Calculated properties

| Compound | Space group | Case | Functional | Remark | Result |
|---|---|---|---|---|---|
| orthorhombic Y$_3$Si | Pnma | neutral point defect V$_\text{Si}$, supercell size: 32 atoms, chemical potential limit: Y-rich | DFT-HSE06 | doubtful: it includes the strain energy of another functional's geometry | defect formation energy 0.68 eV |
| monoclinic Pt$_3$Ni$_7$ | C2/m | - | DFT-r2SCAN | - | volume 12.2 Å³/atom |